Task: estimate the r²SCAN+rVV10//rev-vdW-DF2 result for the reaction Al(N(CH3)2)3I* → Al(N(CH3)2)2I* + N(CH3)2* on Al-terminated D023-ZrAl3(110) (remark: this method puts whole depositions too far uphill).
Answer: reaction energy (each species adsorbed separately) -1.39 eV

Q: What does r²SCAN+rVV10 give for a Si dangling bond (backed by three O) near the interface of SiO2 on Si0.75Ge0.25(001) strained to Si (3.6 Å into the amorphous SiO2 from interface 2, total charge 0, reaction: Si-H + NH3 → Si-NH2 + H2) (remark: one path at one site in one model; the reactants have a lower arrangement; not checked against measurements)?
A: The energy of the initial state relative to the neutral passivated site alone and NH3 in the gas is -0.23 eV.

Task: estimate the ωB97M-V/SMD//B3LYP-D4 result for the second reaction intermediate for cleavage of the Si–N bond in Si(OH)₃-NH₂ (silicon nitride cluster model) by HF₂⁻ in aqueous solution (1 further explicit water, etchant at 1 mol/L, associative path; at this point: adduct).
Answer: Si-N Wiberg bond order (bond to the leaving group) 0.41, intrinsic atomic orbital charge on the central Si 1.90 e, intrinsic atomic orbital charge on the leaving N -0.77 e and Si-F Wiberg bond order (new bond) 0.49

Task: estimate the rev-vdW-DF2 result for an ordered monolayer of the carboxylic acid C11H5F17O2 (R-COOH → RCOO* + ½ H2, R = 1H,1H,2H,2H-perfluorodecyl) on pristine Co(0001) (remark: this kind of calculation missed its lab check).
Answer: packing density with the lowest energy per molecule (out of 2.72, 3.17 and 3.81) 3.81 molecules/nm²

Q: What does r²SCAN give for Pd on Ga's site in β-Ga2O3 (C2/m) (charge +1, on the Ga site with 6 O at 1.94 to 2.07 Å) (remark: such values missed their lab check, which had only other elements)?
A: The initial-state Ga 2p binding-energy shift from the perfect crystal (mean over 4 atoms 3.1 Å from the defect's centre) is 0.43 eV, the initial-state Ga 2p binding-energy shift from the perfect crystal (one atom 3.3 Å from the defect's centre) is 0.40 eV, the initial-state Ga 2p binding-energy shift from the perfect crystal (mean over 2 atoms 3.4 Å from the defect's centre, the lower in value of 2 sorts there) is 0.36 eV and the initial-state Ga 2p binding-energy shift from the perfect crystal (one atom 3.4 Å from the defect's centre, the higher in value of 2 sorts there) is 0.43 eV.

Q: What does r²SCAN+rVV10 give for a wurtzite Al₀.₈₆B₀.₁₄N(0001) capacitor with N-terminated MoN(0001) electrodes under short-circuit boundary conditions (8 cation planes thick, ordered alloy with zigzag chains of the rarer cation, NiAs-type MoN strained to fit the film, abrupt single-domain model, planes counted from the interface that the polarization points away from) (remark: not checked against measurements; the electrode is strained by up to 6.4%; an electrode reconstructed)?
A: The mean cation Bader charge in cation plane 1 is 2.38 e, the mean cation Bader charge in cation plane 2 is 2.37 e, the mean cation Bader charge in cation plane 3 is 2.36 e, the mean cation Bader charge in cation plane 4 is 2.36 e, the mean cation Bader charge in cation plane 5 is 2.36 e and the mean cation Bader charge in cation plane 6 is 2.36 e.

Task: estimate the r²SCAN result for an yttrium–vacancy defect pair (Y_Zr–V_O) in hafnium zirconate (#7) (on the O site with 1 Hf + 2 Zr neighbours at a mean 2.11 Å, net spin 1 μB at charge 0 and 0 μB at charge -1, in a metastable form at charge -1) (remark: the pair isn't bound at some charges; the host also self-traps holes; such energies were too low in their lab check).
Answer: vertical emission energy if radiative (hole capture at charge -1) 2.84 eV and vertical photoionization energy (hole release from charge 0) 4.44 eV

Task: estimate the PBEsol ΔSCF on r²SCAN geometries result for a magnesium–zirconium defect pair (Mg_Hf–Zr_Hf) in monoclinic hafnium dioxide (#14) (charge -2, atom: O with 1 Zr at 1.99 Å, 1 Hf at 2.07 Å and 1 Mg at 2.07 Å, 2.0 Å from the defect) (remark: such values missed their lab check).
Answer: core-level O 1s binding-energy shift (relative to the same site in the perfect crystal) -0.91 eV and core-level O 1s binding-energy shift (relative to the mean over O's sites in the perfect crystal) -1.14 eV

Q: What does HSE06-D3(BJ)//r²SCAN+rVV10 with a ωB97M-V cluster correction give for the reaction Ga-O-H* + Sn(NMe2)4 → Ga-O-Sn(NMe2)3* + HNMe2 (next cycle's ligand exchange; following O-H* + GaMe3 → O-GaMe2* + CH4 and then O-GaMe2* + H2O → O-GaMe(OH)* + CH4 and then O-GaMe(OH)* + H2O → O-Ga(OH)2* + CH4; the grafted Ga is bonded to one O and one OH of the surface) on α-cristobalite SiO₂(101) with a single-silanol density of 4.9 nm⁻² (1.63 nm² cell) (remark: not checked against measurements; the starting surface has a lower form)?
A: The reaction energy (from the separated reactants to the separated products) is -1.44 eV, the reaction energy (from the separated reactants to the adsorbed products, before desorption) is -2.63 eV and the desorption energy of the gaseous product is 1.19 eV.

Q: What does r²SCAN on HSE06 geometries give for F on O's site next to a vacancy of O in alpha-quartz GeO2 (P3121) (charge 0, spin 1/2, about C1 symmetry, nucleus: O with 2 Ge at 1.73 to 1.79 Å, 1.79 Å from the atom with the most spin) (remark: this charge is never the stable one)?
A: The quadrupole coupling eQVzz/h of ¹⁷O is -7.51 MHz and the net spin on the atom (in its Voronoi cell) is 0.056 electrons.

Task: estimate the r²SCAN with HSE06 band edges result for a gold interstitial in ferroelectric lithium metatantalate (in the growth that favours it most, with chemical potentials relative to the elements of 0 eV for Au) (remark: a lower state may be missing; the guest may have taken a host atom's site; not checked against measurements).
Answer: formation energy with Fermi level at valence band top (charge +3) -3.33 eV, formation energy with Fermi level at valence band top (charge +2) -1.19 eV, formation energy with Fermi level at valence band top (charge +1) 1.02 eV and formation energy with Fermi level in mid gap 3.73 eV

Task: estimate the r²SCAN result for H bound to the Si vacancy in titanium carbosilicide (#194) (H next to 3 Ti).
Answer: Bader charge of H -0.60 e and Bader volume of H 7.4 Å³